First-principles data

According to DFT-r2SCAN, an O atom (bonded to 1 In, 1 Ga and 1 Zn; 2.48 Å from the defect) at interstitial H (charge -1; as H on metal; nearest metals In at 1.9 Å, In at 2.1 Å, Ga at 2.2 Å, Zn at 3.0 Å and Zn at 3.1 Å) in a-In–Ga–Zn–O with cation ratio In:Ga:Zn = 5:1:3 (remark: such values missed their lab check; a learned potential made the glass; usually not the lowest form at this charge) has a quadrupole coupling C_Q of ¹⁷O of 4.28 MHz and a field-gradient asymmetry η of 0.61.
At the harmonic transition-state theory on rev-vdW-DF2 level, the surface reaction Al(N(CH3)2)3(ads) + TiCl4(ads) → Al(N(CH3)2)3Cl(ads) + TiCl3(ads) on Al-terminated γ-TiAl(110) (remark: this method missed its lab check on barriers) shows a log10 of the forward rate constant in s⁻¹ (200 °C, per site at unit coverages) of 1.7, a log10 of the forward rate constant in s⁻¹ (300 °C, per site at unit coverages) of 3.8, a log10 of the forward rate constant in s⁻¹ (400 °C, per site at unit coverages) of 5.2 and a log10 of the backward rate constant in s⁻¹ (300 °C, per site at unit coverages) of 7.4.